Calculated properties

Crystal & Space group & System & Method & Result \\
\hline
BaIrAgIn$_2$ & I4mm & substitutional Zn impurity at the Ag site (Zn$_{Ag}$), 1-in-5 replacement & GGA-PBEsol & electronic density of states near the Fermi level (within about 0.4 eV) 0.607 states/eV per atom \\
ZrSeTe & P3m1 & - & rev-vdW-DF2 & electronic density of states near the Fermi level (within about 0.4 eV) 0.274 states/eV per atom \\
ScAl3 & P4/mmm & under -1.5% of biaxial strain in the (001) plane & RPBE & electronic density of states near the Fermi level (within about 0.4 eV) 0.333 states/eV per atom \\
LaAl2Ge2 & P-3m1 & neutral Ge-on-Al antisite, under -1.5% of biaxial strain in the (0001) plane, 45-atom cell & GGA-PBEsol & electronic density of states near the Fermi level (within about 0.4 eV) 0.368 states/eV per atom \\
RuCoNi & P3m1 & - & GGA-PBE & electronic density of states near the Fermi level (within about 0.4 eV) 1.504 states/eV per atom; near-E$_F$ spin polarization -19.19 %; largest atomic spin magnetic moment 1.510 μ_B \\
ZrV$_2$ & I4$_1$/amd & (001) biaxial strain, ε$_∥$ = +2.4% & GGA-PBEsol & electronic density of states near the Fermi level (within about 0.4 eV) 1.790 states/eV per atom \\
VAlBi & P3$_1$12 & - & DFT-LDA & electronic density of states near the Fermi level (within about 0.4 eV) 0.636 states/eV per atom; near-E$_F$ spin polarization 9.44 %; largest atomic spin magnetic moment 0.547 μ_B \\
TaSiC$_2$ & P3m1 & substitutional N impurity at the C site (N$_{C}$) (site 3 of 6), 1-in-18 replacement & GGA-PBE & electronic density of states near the Fermi level (within about 0.4 eV) 0.342 states/eV per atom \\